Calculated properties

Crystal & Space group & System & Functional & Remark & Result \\
\hline
platinum dialuminide & Fm-3m, no. 225 & N interstitial, alternative low-energy N site with 4 Al neighbours, off-lattice Pt relaxation, 0.94 Å from the closest ideal Pt position & r2SCAN+rVV10 on rescaled r2SCAN geometries & not checked against measurements; the lowest interstitial has a host atom off its site, which may take a high barrier to reach & energy relative to r2SCAN's most stable site (N next to 4 Al, host Pt displaced off the lattice sites), without zero-point energy 0.11 eV \\
titanium nitride & Fm-3m, no. 225 & C interstitial, secondary low-energy C kick-out site at N, 1-fold N coordination, off-site N relaxation, 0.44 Å from nearest ideal N site & r2SCAN+rVV10 on rescaled r2SCAN geometries & not checked against measurements & ΔE vs. r2SCAN ground-state site (C coordinated by 1 N, off-site host N), excl. ZPE 0.16 eV \\
dititanium nitride & P42/mnm, no. 136 & B interstitial, another low-energy site, B takes the site of one N and kicks it out, B with 6 Ti neighbors and 0.04 Å from the nearest ideal N site, host N off-lattice & r2SCAN+rVV10 on rescaled r2SCAN geometries & not checked against measurements & relative energy E_rel with respect to the site most favoured by r2SCAN (B with 6 Ti and 2 N neighbours, no zero-point correction) 0.07 eV \\
ditantalum nitride & P-31m, no. 162 & S interstitial, S in another low-energy site, 6×Ta + 1×N coordination, host N moved off the lattice sites, 2.07 Å away from the nearest ideal Ta site & DFT (r2SCAN) & not checked against measurements; the lowest interstitial has a host atom off its site, which may take a high barrier to reach & energy above the r2SCAN ground-state configuration (S coordinated by 6 Ta and 1 N, host N displaced from its lattice position, ZPE not included) 0.06 eV \\
titanium aluminum nitride TiAlN2 & I41/amd, no. 141 & I interstitial, alternative low-energy site, I replacing and ejecting N, neighbours 3 Al + 3 Ti + 11 N, displaced N host atoms, 0.10 Å from closest ideal N position & r2SCAN+rVV10 on rescaled r2SCAN geometries & not checked against measurements; the small cell strains the interstitial, raising its energy & energy relative to r2SCAN's most stable site (I next to 3 Al, 3 Ti and 11 N, host N displaced off the lattice sites), without zero-point energy 0.16 eV \\
iron & Im-3m, no. 229 & Cl interstitial, ferromagnetic state, another low-lying configuration, 5-fold Fe-coordinated Cl, offset by 1.47 Å from the nearest ideal Fe position & r2SCAN on rescaled RPBE geometries & not checked against measurements; the small cell strains the interstitial, raising its energy; this functional tends to overestimate metals' moments & energy above the RPBE-preferred site, which has Cl bonded to 6 Fe, without zero-point energy 0.47 eV \\
iridium monosilicide & Pnma, no. 62 & I interstitial, another low-energy configuration, substitutional I on the Si sublattice with the ejected Si left off-lattice, I with 6 Ir and 3 Si neighbors and 0.13 Å from the closest Si site of the perfect crystal & r2SCAN+rVV10 on rescaled r2SCAN geometries & not checked against measurements; the lowest interstitial has a host atom off its site, which may take a high barrier to reach; the small cell strains the interstitial, raising its energy & energy above the r2SCAN ground-state configuration (I coordinated by 6 Ir and 3 Si, host Si displaced from its lattice position, ZPE not included) 0.11 eV \\
tantalum diboride & P6/mmm, no. 191 & C interstitial, alternative low-energy site, C coordinated by 2 B, 1.03 Å from the nearest ideal B position & RPBE on rescaled r2SCAN geometries & not checked against measurements; the real crystal is probably full of vacancies, unlike this ideal one & ΔE vs. r2SCAN ground-state site (C coordinated by 2 B, off-site host B), excl. ZPE 0.18 eV \\
titanium monosilicide & Pnma, no. 62 & I interstitial, another low-energy configuration, substitutional I on the Si sublattice with the ejected Si left off-lattice, I with 7 Ti and 3 Si neighbors and 0.24 Å from the closest Si site of the perfect crystal & r2SCAN+rVV10 on rescaled r2SCAN geometries & not checked against measurements; the lowest interstitial has a host atom off its site, which may take a high barrier to reach; the small cell strains the interstitial, raising its energy & energy above the r2SCAN ground-state configuration (I coordinated by 7 Ti and 4 Si, host Si displaced from its lattice position, ZPE not included) 0.11 eV \\
purple plague & Fm-3m, no. 225 & B interstitial, another low-energy site, B with 1 Au and 4 Al neighbors, 1.40 Å from the nearest ideal Au lattice position & PBEsol on rescaled r2SCAN geometries & not checked against measurements; the lowest interstitial has a host atom off its site, which may take a high barrier to reach & energy relative to r2SCAN's most stable site (B next to 8 Al, host Au displaced off the lattice sites), without zero-point energy 0.39 eV \\
palladium & Fm-3m, no. 225 & Ar interstitial, secondary low-energy Ar kick-out site at Pd, 13-fold Pd coordination, off-site Pd relaxation, 0.06 Å from nearest ideal Pd site & PBEsol on rescaled r2SCAN geometries & not checked against measurements; run without spin, though r2SCAN would give the crystal moments; the small cell strains the interstitial, raising its energy & ΔE vs. r2SCAN ground-state site (Ar coordinated by 13 Pd, off-site host Pd), excl. ZPE 0.11 eV \\
gold & Fm-3m, no. 225 & Cl interstitial, alternative low-energy site, Cl coordinated by 6 Au, 2.06 Å from the nearest ideal Au position & RPBE on rescaled r2SCAN geometries & not checked against measurements; the small cell strains the interstitial, raising its energy & energy above the r2SCAN ground-state configuration (Cl coordinated by 4 Au, ZPE not included) 0.26 eV \\